Calculated properties

Q: What does PBE give for the (010) surface of SiSn [Amm2, #38] (film thickness: 10.7 Å, termination: H)?
A: The ionization potential is 4.15 eV.

Q: What does PBE+D3(BJ) give for HfSe2 [P-3m1] (under -3% of biaxial strain in the (0001) plane)?
A: The lattice parameter along the a axis is 3.604 Å and the lattice parameter c is 6.135 Å.
Experiment gives unstrained HfSe2 (P-3m1) a = 3.75, c = 6.16 Å (X-ray diffraction).

Q: What does HSE06@PBE give for Sr2Ca2SiGe [Pmn21, #31]?
A: The theoretical E_gap is 0.85 eV.

Q: What does PBE give for the (001) surface of WMo2Ge4Si2 [C2/m, #12] (d_slab = 12.5 Å)?
A: The workfunction is 4.42 eV.